Simulation summary

Calculations on Ir2Si (Fm-3m) with r²SCAN yield a volume of 14.7 Å³/atom.
Calculations on Rb2TeO2F4 (I4/m) (-2.4% uniaxial strain along [001]) with SevenNet-l3i5 (machine-learned potential) yield a volume of 20.6 Å³/atom.